- Ag2Cu7 in P-31m, neutral Cu vacancy (next to 6 Ag and 6 Cu), 27-atom cell, Ag-rich: r2SCAN+D4+SOC (remark: doubtful: it includes the strain energy of another functional's geometry) E_form 0.82 eV
- Na4NiTeO6 in P-1, no. 2, neutral missing Ni atom, vs. pure elements, 48 atoms/cell: DFT (r2SCAN) E_form 3.97 eV